{"formula": "a free-standing (110) film of 6 cation layers cut from rutile (P42/mnm) TiO2", "case": "2×1 cell, bare, doped with 2 N for O and 1 O vacancy per 38 Å² cell, dopants in the outermost cation layer", "xc": "LDA on r2SCAN+rVV10 geometries", "remark": "not checked against measurements", "E_sol (NH3 in, H2O out) [eV per N]": 2.377, "change in vacuum-level discontinuity on dopant incorporation (surface near the dopants minus remote surface) [eV]": -0.71}
{"formula": "M-phase (P21/c) Hf0.5Zr0.5O2 (111) film with 6 layers of metal ions and vacuum on both sides", "case": "Hf and Zr in alternate planes, bare, doped with 2 N for O and 1 O vacancy per 49 Å² cell, dopants in the middle layers", "xc": "LDA on r2SCAN+rVV10 geometries", "remark": "not checked against measurements", "E_sol (NH3 in, H2O out) [eV per N]": 3.206, "absolute change on doping in the vacuum-level difference between the two faces [eV]": 0.01}
{"formula": "β-Ga2O3 film (C2/m phase, (100) orientation, free-standing, 6 cation layers)", "case": "indexed on a 12.2 × 3.0 × 5.8 Å cell, 2×1 cell, bare, doped with 2 N for O and 1 O vacancy per 35 Å² cell, dopants in the second cation layer", "xc": "one-shot HSE06 on r2SCAN+rVV10 orbitals and geometries", "remark": "not checked against measurements", "E_sol (NH3 in, H2O out) [eV per N]": 2.368}
{"formula": "free-standing HfO2 slab (parent phase: polar orthorhombic Pca21, orientation: (001), cation layers: 6)", "case": "polar axis c, 1×2 cell, with 2 × (OH⁻ added on the positive face and H⁺ added on the negative face), doped with 2 N for O and 1 O vacancy per 52 Å² cell, dopants in the outermost cation layer at the polarization's positive face", "xc": "r2SCAN+rVV10", "remark": "not checked against measurements; includes a lasting rearrangement of the host", "E_sol (NH3 in, H2O out) [eV per N]": 2.325}
{"formula": "a free-standing (-111) film of 6 cation layers cut from monoclinic (P21/c) ZrO2", "case": "with 2 H2O taken up on each face, doped with 2 N for O and 1 O vacancy per 44 Å² cell, dopants in the outermost cation layer", "xc": "one-shot HSE06 on r2SCAN+rVV10 orbitals and geometries", "remark": "not checked against measurements", "E_sol (NH3 in, H2O out) [eV per N]": 1.049}